Calculations on AlInN2 (space group P4/mmm) with PBEsol yield a highest zone-centre vibration of the computed cell of 629.2 cm⁻¹.

Calculations on monoclinic ordered Ta₀.₅Nb₀.₅VO₅ (space group #6) with PBE yield a highest zone-centre vibration of the computed cell of 1004 cm⁻¹.

Calculations on Cs3TeH (space group Pm-3m) with PBEsol yield a highest zone-centre vibration of the computed cell of 774.3 cm⁻¹.

With MACE-MPA-0 (machine-learned potential), we obtain for tetragonal ordered PbHf₀.₅Ti₀.₅O₃ (space group #87) a highest zone-centre vibration of the computed cell of 763.4 cm⁻¹.

Calculations on MgZnIn4O8 (space group F-43m) with r²SCAN+D4 yield a highest zone-centre vibration of the computed cell of 602.1 cm⁻¹ and an energy of mixing from MgIn2O4 and ZnIn2O4 in the Fd-3m structure of -0.878 meV/atom.

With PBEsol, we obtain for Al3GaAs4 (space group P-43m) a highest zone-centre vibration of the computed cell of 371.5 cm⁻¹.

With LDA, we obtain for rhombohedral As3 Sb1 (space group #160) a highest zone-centre vibration of the computed cell of 225.3 cm⁻¹.

Calculations on a sheet of VCrCl6 with RPBE yield a highest zone-centre vibration of the computed cell of 352.2 cm⁻¹ and a largest spin moment on one atom of 2.935 μB.

With MACE-MPA-0 (machine-learned potential), we obtain for monoclinic Al2 Ga2 In1 N6 Y1 (space group #8) a highest zone-centre vibration of the computed cell of 647.7 cm⁻¹.

With GFN1-xTB (tight binding), we obtain for CuAu-ordered GaAlAs2 (space group P-4m2) a highest zone-centre vibration of the computed cell of 328.4 cm⁻¹.

With PBEsol, we obtain for half-Heusler LiZnAs (space group F-43m) a highest zone-centre vibration of the computed cell of 372.8 cm⁻¹.

With r²SCAN+rVV10, we obtain for hexagonal Al1 N1 (space group #187) a highest zone-centre vibration of the computed cell of 906.3 cm⁻¹.

Calculations on tetragonal Cl12 Cs3 Sn2 Tl1 (space group #115) with PBEsol yield a highest zone-centre vibration of the computed cell of 302.3 cm⁻¹ and an energy of mixing from Tl2SnCl6 and Cs2SnCl6 in the Fm-3m structure of 3.215 meV/atom.

With PBEsol, we obtain for orthorhombic Ba1 Hf1 O6 Pb1 Zr1 (space group #47) a highest zone-centre vibration of the computed cell of 798.7 cm⁻¹.

Calculations on orthorhombic La1 Nb1 O1 Pb2 S5 (space group #25) with MACE-MPA-0 (machine-learned potential) yield a highest zone-centre vibration of the computed cell of 363.8 cm⁻¹.

With SevenNet-l3i5 (machine-learned potential), we obtain for monoclinic Hf1 O3 S1 Sn1 (space group #8) a highest zone-centre vibration of the computed cell of 677.5 cm⁻¹.

With PET-OMAD-S (machine-learned potential), we obtain for B6N3Sb2P (space group P31m) a highest zone-centre vibration of the computed cell of 931.3 cm⁻¹.

Calculations on cubic ordered Sn₀.₇₅Si₀.₂₅C (space group #215) with PBEsol+D3(BJ) yield a highest zone-centre vibration of the computed cell of 710.2 cm⁻¹ and an energy of mixing from SnC and SiC in the F-43m structure of 59.57 meV/atom.

With PET-OMat-S+D3(BJ) (machine-learned potential), we obtain for triclinic ordered Al₀.₅In₀.₅Se (space group #1) a highest zone-centre vibration of the computed cell of 337.4 cm⁻¹.

Calculations on monoclinic ordered Al₀.₇₅Ga₀.₂₅P₀.₇₅As₀.₂₅ (space group #8) with SevenNet-0 (machine-learned potential) yield a highest zone-centre vibration of the computed cell of 394.2 cm⁻¹.

Calculations on CdZnSeTe (space group P3m1) with PET-OMAD-S+D3(BJ) (machine-learned potential) yield a highest zone-centre vibration of the computed cell of 204.9 cm⁻¹.

With PET-MAD-S 1.6 (machine-learned potential), we obtain for tetragonal Ca1 Hg1 Sn1 Sr1 (space group #119) a highest zone-centre vibration of the computed cell of 189.0 cm⁻¹ and an energy of mixing from Sr2HgSn and Ca2HgSn in the Fm-3m structure of 9.818 meV/atom.

Calculations on CaSnGeO5 (space group C2/c) with rigid-ion Morse (force field) yield a highest zone-centre vibration of the computed cell of 914.6 cm⁻¹.

With r²SCAN, we obtain for tetragonal Ag2 Cu1 I4 Na1 (space group #111) a highest zone-centre vibration of the computed cell of 172.6 cm⁻¹.